Simulation summary

Crystal; System; Theory; Remark; net number of unpaired electrons at 0.6 Å
indium–cesium neutral-atom pair in isolation; lowest-lying state found, unrestricted orbitals; scalar-relativistic LDA; unlike r2SCAN's; 2